Simulation summary

amorphous As2Se3, one NH3 molecule, at one cell's bottleneck, centred 2.03 Å from the nearest atom of the undisturbed glass, closest contact H to Se 2.57 Å, at the transition state
functional: r²SCAN+rVV10
remark: a learned potential made the glass; a lower path may be missing
Bader charge of the molecule: -0.01 e
longest bond length in the molecule: 1.020 Å
largest displacement of an atom of the glass: 1.23 Å
strain energy of the glass: 0.57 eV